When the (100) surface of orthorhombic MgSiN2 (No. 33) (13.3 Å film) is calculated with DFT-PBE, the ionization potential is 4.78 eV.

We ran DFT-PBEsol on a (100) film of GaAlN2 (about 10 Å thick ({11-20} on the underlying hexagonal axes), with Sc for the outermost Al) and found that its ionization potential is 4.32 eV.

We ran DFT-HSE06 on an isolated sheet of Mo2Se2STe and found that its ionization potential is 5.67 eV.

We ran DFT-r2SCAN on a sheet of Hf3S3Te2Se (P31m) (2 layers) and found that its ionization potential is 5.09 eV.